DFT results

Compound	Space group	Case	Functional	Remark	Result
GaInO4Zn	R3m	sheared by +3% between the [11-20] and [1-100] axes	mBJ	doubtful	hole mass (harmonic mean over directions) 1.796 m_e
CrRh2Sn	I4/mmm	-	DFT-LDA	-	formation energy -0.25 eV/atom
PbFI	-	sheet, -1% uniaxial strain in its plane, at right angles to a shortest lattice vector	rMS-RPBEl	-	computed band gap 2.64 eV
Au2HgSSe3Sn	Cm	-	PET-OMAD-S (machine-learned potential)	-	shear modulus (Hill average) 11.10 GPa; Young's modulus (Hill average) 30.05 GPa; Poisson's ratio (Hill average) 0.354; longitudinal speed of sound in a polycrystal 2.480 km/s; transverse speed of sound in a polycrystal 1.179 km/s; elastic Debye temperature 134.1 K